At the r2SCAN on HSE06 geometries level, the (Si$_{\mathrm{In}}$–Zn$_{\mathrm{In}}$) defect complex in bixbyite indium(III) oxide (charge +1, spin 1/2, on the In site with 6 O at a mean 2.19 Å and the In site with 6 O at a mean 2.19 Å, about C1 symmetry, nucleus: In with 6 O at 2.10 to 2.29 Å, 2.2 Å from the atom with the most spin) (remark: a lower, rearranged state exists; the isotropic part lacks core polarization) shows an isotropic ¹¹⁵In hyperfine coupling a of -81.0 MHz and an axial ¹¹⁵In hyperfine coupling b (A∥ = a + 2b) of 0.83 MHz.
According to PBEsol on HSE06 geometries, the (Ca$_{\mathrm{Ga}}$–In$_{\mathrm{Ga}}$) defect complex in wurtzite gallium(III) nitride (charge 0, spin 1/2, about C1 symmetry, nucleus: In with 4 N at 2.07 to 2.12 Å, part of the defect, 4.89 Å from the atom with the most spin) (remark: the isotropic part lacks core polarization) has an isotropic ¹¹⁵In hyperfine coupling a of -8.87 MHz and an axial ¹¹⁵In hyperfine coupling b (A∥ = a + 2b) of 0.43 MHz.
At the DD-PBE0 on HSE06 geometries level, the (Se$_{\mathrm{P}}$–V$_{\mathrm{In}}$) defect complex in zinc-blende indium(III) phosphide (charge -1, spin 1/2, about Cs symmetry, nucleus: In with 4 P at 2.54 to 2.57 Å, 2.55 Å from the atom with the most spin, mean of 2 alike) (remark: the isotropic part lacks core polarization) shows an isotropic ¹¹⁵In hyperfine coupling a of -90.6 MHz and an axial ¹¹⁵In hyperfine coupling b (A∥ = a + 2b) of -2.25 MHz.
According to r2SCAN on HSE06 geometries, the point defect Rh$_{\mathrm{Ga}}$ in IGZO (P2/m) (Ga and Zn ordered in rows, charge -1, spin 1/2, about Cs symmetry, nucleus: In with 6 O at 2.15 to 2.23 Å, 3.63 Å from the atom with the most spin, mean of 2 alike) (remark: the isotropic part lacks core polarization) has an isotropic ¹¹⁵In hyperfine coupling a of -10.1 MHz and an axial ¹¹⁵In hyperfine coupling b (A∥ = a + 2b) of 0.30 MHz.